Simulation summary

Task: estimate the HSE06 result for PbGa2Cl2F6 [P-3m1].
Answer: calculated E_gap 6.2 eV

Task: estimate the r2SCAN result for christelite (Cu2Zn3(SO4)2(OH)6·4H2O).
Answer: calculated E_gap 1.9 eV

Q: What does HSE06 give for Ca5VO6 [C2/m]?
A: The calculated minimum direct band gap is 3.25 eV.

Task: estimate the r2SCAN result for YCoAl11 [C2/m].
Answer: Vzz(Y) -1.63 ×10²¹ V/m² and electric field gradient asymmetry η at the yttrium nucleus 0.03

Task: estimate the r2SCAN result for Sc6AuAs2Se3 [C2/m].
Answer: g(EF) 0.47 per eV per atom

Task: estimate the r2SCAN result for La3Ga11 [Immm].
Answer: ⟨q_Bader⟩(La) 1.38 e and ⟨q_Bader⟩(Ga) -0.38 e

Q: What does r2SCAN give for YFe2Al2B [P4/mmm] (remark: metallic, and in good metals electrons carry most of the heat)?
A: The ratio of bulk modulus to shear modulus is 1.23, the speed of sound (longitudinal) is 6.70 km s⁻¹, the shear wave velocity is 4.19 km s⁻¹, the average sound velocity is 4.61 km s⁻¹, the Debye temperature is 561 K and the minimal lattice thermal conductivity (k_min) is 1.4 W/m·K.

Q: What does r2SCAN give for ZnGaCr4S8 [F-43m]?
A: The g(EF) is 0.35 per eV per atom.

Q: What does r2SCAN give for RuTeSe [Fdd2]?
A: The convex hull distance ΔE_hull is 72 meV/atom, the atomization energy per atom is 4.09 eV per atom, the density is 8.16 g/cm^3 and the E_form (SOC) is -0.383 eV per atom.

Q: What does r²SCAN+rVV10 give for TlIn2PaSe4 [P2/m]?
A: The size of the spin moment per protactinium atom with spin-orbit interaction included is 0.57 Bohr magnetons and the net spin magnetisation including spin-orbit coupling is 0.72 μB per formula unit.

Q: What does r2SCAN give for Y2Co2B2CN [P4mm]?
A: The ⟨q_Bader⟩(Y) is 1.90 e, the ⟨q_Bader⟩(Co) is -0.12 e, the ⟨q_Bader⟩(B) is 0.37 e, the ⟨q_Bader⟩(C) is -2.23 e and the ⟨q_Bader⟩(N) is -2.08 e.

Q: What does r2SCAN give for Zr8O2N [P-3m1]?
A: The g(EF) is 0.80 per eV per atom.